Calculated properties

La24V7BO48 (Pm)
functional: r²SCAN+U
remark: the magnetic order is undecided
maximum local moment m_max: 1.43 μ_B
saturation magnetization: 0.13 T
magnetic energy difference ΔE = E_other − E_FM (lowest-energy other order): 0.0 meV per magnetic atom

Y3Si (P42/n)
functional: r2SCAN
mass density: 4.47 g/cc
formation energy with respect to competing phases: 40 meV atom⁻¹
energy of cohesion: 4.74 eV/atom
DOS at the Fermi level: 0.80 per eV per atom

HgW7F48 (Pm)
functional: r²SCAN+rVV10
mass density: 5.27 g/cc
formation energy with respect to competing phases: 21 meV atom⁻¹
energy of cohesion: 4.42 eV/atom

W2N3 (R-3m)
functional: r2SCAN
magnetic moment: 0.00 Bohr magnetons per atom

CaInGaO4 (P4122)
functional: r2SCAN
G: 72 GPa
elastic modulus: 187 GPa

Na4RuIr3Si4 (P-42m)
functional: r²SCANh
E_f: -0.54 eV/atom

Ag2Cd2P3S9 (C2)
functional: HSE06
E_f: -0.42 eV/atom

HfN2 (Pa-3), (211) surface plane
functional: r2SCAN
remark: perhaps lowered by a distortion
E_surf: 1.04 J m⁻²

PtCuAl4 (P4/mmm)
functional: r2SCAN
mass density: 6.17 g/cc
formation energy with respect to competing phases: 4 meV atom⁻¹
energy of cohesion: 4.58 eV/atom
DOS at the Fermi level: 0.33 per eV per atom

Sr12Ag4Te15 (C2/m)
functional: r2SCAN
mass density: 5.11 g/cc
formation energy with respect to competing phases: 57 meV atom⁻¹
energy of cohesion: 3.71 eV/atom
DOS at the Fermi level: 0.34 per eV per atom

K12Ir4O17 (Pmm2)
functional: r2SCAN
remark: the crystal is unstable
ΔE for O2 release: 0.63 eV per molecule

Hf3WC4 (P63/mmc)
functional: r2SCAN
E_f: -0.84 eV/atom

TaNbSi2Sb2 (P4mm)
functional: r2SCAN
mass density: 8.70 g/cc
formation energy with respect to competing phases: 33 meV atom⁻¹
energy of cohesion: 5.19 eV/atom
DOS at the Fermi level: 0.17 per eV per atom

RbInO2 (Pna21), (110) surface plane
functional: r2SCAN
ionization potential (IP): 3.43 eV

Ba7SiO4(BO3)3Br (P63mc)
functional: r²SCAN+rVV10
computed VBM–CBM gap: 4.69 eV

SrLaFeMoO6 (P21)
functional: r2SCAN
E_f: -2.71 eV/atom